{"formula": "orthorhombic HfTiSi4(110) slab", "sg": "F222", "case": "film 4.3 angstroms in thickness", "xc": "DFT-PBE", "average distance from each atom to its closest neighbor [Å]": 2.472, "film thickness (nucleus to nucleus) [Å]": 3.090, "minimum interatomic distance [Å]": 2.402}
{"formula": "orthorhombic TiAlAs(010) slab", "sg": "Fdd2", "case": "film 8.9 angstroms in thickness", "xc": "DFT-PBE", "average distance from each atom to its closest neighbor [Å]": 2.610, "film thickness (nucleus to nucleus) [Å]": 7.124, "minimum interatomic distance [Å]": 2.557}
{"formula": "orthorhombic TiVSi4(110) slab", "sg": "F222", "case": "film 6.0 angstroms in thickness", "xc": "DFT-PBEsol", "average distance from each atom to its closest neighbor [Å]": 2.442, "film thickness (nucleus to nucleus) [Å]": 5.132, "minimum interatomic distance [Å]": 2.399}
{"formula": "trigonal BeZnO2(11-20) slab", "sg": "P3m1", "case": "film 5.9 angstroms in thickness", "xc": "DFT-PBE", "average distance from each atom to its closest neighbor [Å]": 1.650, "film thickness (nucleus to nucleus) [Å]": 4.873, "minimum interatomic distance [Å]": 1.544}
{"formula": "Ga3Al2P3As2", "sg": "R3m", "case": "(11-20) surface, 7.8 Å film", "xc": "DFT (LDA)", "average distance from each atom to its closest neighbor [Å]": 2.345, "film thickness (nucleus to nucleus) [Å]": 6.563, "minimum interatomic distance [Å]": 2.299}
{"formula": "tetragonal TiIrO4(100) slab", "sg": "I-4m2", "case": "film 7.7 angstroms in thickness", "xc": "DFT-PBE", "average distance from each atom to its closest neighbor [Å]": 1.907, "film thickness (nucleus to nucleus) [Å]": 6.179, "minimum interatomic distance [Å]": 1.779}
{"formula": "ZnSnBr6", "sg": "R3", "case": "sheet, 2 layers", "xc": "PBE+D3(BJ)", "average distance from each atom to its closest neighbor [Å]": 2.631, "separation of the outermost nuclei along the surface normal [Å]": 9.343, "avg. interlayer spacing [Å]": 6.289}
{"formula": "orthorhombic SnO", "sg": "Pmn21", "case": "nanosheet, 1L", "xc": "rVV10", "average distance from each atom to its closest neighbor [Å]": 2.163, "separation of the outermost nuclei along the surface normal [Å]": 2.695, "a [Å]": 3.426, "lattice parameter b [Å]": 3.886}
{"formula": "MgZn3S2Se2", "sg": "P3m1", "case": "(11-20) surface, 7.8 Å film", "xc": "DFT-PBEsol", "average distance from each atom to its closest neighbor [Å]": 2.340, "film thickness (nucleus to nucleus) [Å]": 6.759, "minimum interatomic distance [Å]": 2.236}
{"formula": "trigonal NiCuIn(11-20) slab", "sg": "P3m1", "case": "film 4.2 angstroms in thickness", "xc": "DFT (LDA)", "average distance from each atom to its closest neighbor [Å]": 2.493, "film thickness (nucleus to nucleus) [Å]": 2.803, "minimum interatomic distance [Å]": 2.407}
{"formula": "Nb4CN", "sg": "P21/m", "case": "(010) surface, 7.8 Å film", "xc": "DFT-r2SCAN", "average distance from each atom to its closest neighbor [Å]": 2.102, "film thickness (nucleus to nucleus) [Å]": 6.124, "minimum interatomic distance [Å]": 2.017}
{"formula": "monoclinic FeVSi2(100) slab", "sg": "P21", "case": "film 9.1 angstroms in thickness", "xc": "DFT-PBEsol", "remark": "doubtful", "average distance from each atom to its closest neighbor [Å]": 2.312, "film thickness (nucleus to nucleus) [Å]": 7.671, "minimum interatomic distance [Å]": 2.200}
{"formula": "Co2Pd", "case": "(001) slab, around 12 Å thick, {110} surface in the parent cubic setting, substitutional Fe on the outermost Co sites", "xc": "DFT-PBEsol", "average distance from each atom to its closest neighbor [Å]": 2.480, "separation of the outermost nuclei along the surface normal [Å]": 10.46, "shortest interatomic distance between a substituted site and the remainder of the film [Å]": 2.495}
{"formula": "orthorhombic Ir2Co(100) slab", "sg": "Immm", "case": "film 4.0 angstroms in thickness", "xc": "DFT-PBEsol", "average distance from each atom to its closest neighbor [Å]": 2.469, "film thickness (nucleus to nucleus) [Å]": 2.470, "minimum interatomic distance [Å]": 2.375}
{"formula": "orthorhombic Ga2AsCl(100) slab", "sg": "Pmn21", "case": "film 4.0 angstroms in thickness", "xc": "DFT-PBEsol", "average distance from each atom to its closest neighbor [Å]": 2.422, "film thickness (nucleus to nucleus) [Å]": 2.747, "minimum interatomic distance [Å]": 2.393}
{"formula": "orthorhombic LaMnSi2(001) slab", "sg": "Cmcm", "case": "film 4.0 angstroms in thickness", "xc": "DFT-PBE", "average distance from each atom to its closest neighbor [Å]": 2.567, "film thickness (nucleus to nucleus) [Å]": 2.144, "minimum interatomic distance [Å]": 2.395}
{"formula": "HgZnTe2", "sg": "R3m", "case": "(11-20) surface, 6.7 Å film", "xc": "DFT-PBEsol", "average distance from each atom to its closest neighbor [Å]": 2.638, "film thickness (nucleus to nucleus) [Å]": 5.007, "minimum interatomic distance [Å]": 2.578}
{"formula": "monoclinic Na2CoRuO4(010) slab", "sg": "C2/m", "case": "film 4.5 angstroms in thickness", "xc": "DFT-PBE", "average distance from each atom to its closest neighbor [Å]": 2.031, "film thickness (nucleus to nucleus) [Å]": 3.489, "minimum interatomic distance [Å]": 1.868}
{"formula": "hexagonal Mn3Ir(10-10) slab", "sg": "P63/mmc", "case": "film 13.4 angstroms in thickness", "xc": "DFT-PBE", "remark": "doubtful", "average distance from each atom to its closest neighbor [Å]": 2.420, "film thickness (nucleus to nucleus) [Å]": 11.81, "minimum interatomic distance [Å]": 2.335}
{"formula": "wurtzite CdS(10-10) slab", "case": "film 7.2 angstroms in thickness", "xc": "DFT-PBEsol", "average distance from each atom to its closest neighbor [Å]": 2.445, "film thickness (nucleus to nucleus) [Å]": 5.256, "minimum interatomic distance [Å]": 2.407}
{"formula": "Sb2Te3", "sg": "R-3m", "case": "sheet, 1 layer", "xc": "PBE+D3(BJ)", "average distance from each atom to its closest neighbor [Å]": 3.024, "separation of the outermost nuclei along the surface normal [Å]": 7.406, "a [Å]": 4.239}
{"formula": "wurtzite InSb(10-10) slab", "case": "film 8.0 angstroms in thickness", "xc": "DFT-PBEsol", "average distance from each atom to its closest neighbor [Å]": 2.791, "film thickness (nucleus to nucleus) [Å]": 5.960, "minimum interatomic distance [Å]": 2.757}
{"formula": "trigonal MgCdS2(11-20) slab", "sg": "P3m1", "case": "film 6.2 angstroms in thickness", "xc": "DFT-PBE", "average distance from each atom to its closest neighbor [Å]": 2.437, "film thickness (nucleus to nucleus) [Å]": 4.472, "minimum interatomic distance [Å]": 2.386}
{"formula": "NbSSe", "sg": "P-3m1", "case": "sheet, 3 layers", "xc": "PBE+D3(BJ)", "average distance from each atom to its closest neighbor [Å]": 2.508, "separation of the outermost nuclei along the surface normal [Å]": 15.50, "avg. interlayer spacing [Å]": 6.127}